Computed values

[DFT-r2SCAN] tetragonal SrAg2Al2 [#139]: atomic volume = 22.1 Å³ per atom
[DFT-HSE06] CoCu3Ni [Cm] (remark: doubtful: the cell isn't fully relaxed): atomic volume = 12.1 Å³ per atom
[DFT-PBEsol] Hf4NbZn5 [P4/mmm]: atomic volume = 17.0 Å³ per atom
[MACE-MPA-0 (machine-learned potential)] Fe12Pd3Pt [Im-3m]: atomic volume = 13.0 Å³ per atom